{"compound": "iron(II) titanate", "space_group": "Cc", "method": "r2SCAN+U", "weight fraction released as O2 in the first step [%]": 10.5}
{"compound": "Ca2TiWO6", "space_group": "P2_1/c", "method": "r2SCAN+U", "weight fraction released as O2 in the first step [%]": 3.9}
{"compound": "HgCd5O6", "space_group": "C2/m", "method": "r2SCAN", "weight fraction released as O2 in the first step [%]": 1.9}
{"compound": "LiTi2V3O8", "space_group": "R-3m", "method": "r2SCAN+U", "weight fraction released as O2 in the first step [%]": 1.4}
{"compound": "LiNbO3-type ZnSnO3", "space_group": "R3c", "method": "HSE06", "weight fraction released as O2 in the first step [%]": 13.8}
{"compound": "Li2V2Si2O9", "space_group": "Pbcn", "method": "r2SCAN+U", "weight fraction released as O2 in the first step [%]": 1.7}
{"compound": "Pb8Ti8O23", "space_group": "Pm", "method": "r2SCAN+U", "weight fraction released as O2 in the first step [%]": 2.9}
{"compound": "SrSn3O4", "space_group": "P-62c", "method": "HSE06", "weight fraction released as O2 in the first step [%]": 3.2}
{"compound": "La2ZnIrO6", "space_group": "P2_1/c", "method": "r2SCAN", "weight fraction released as O2 in the first step [%]": 1.3}
{"compound": "PtGaO4", "space_group": "I41md", "method": "r2SCAN", "weight fraction released as O2 in the first step [%]": 2.4}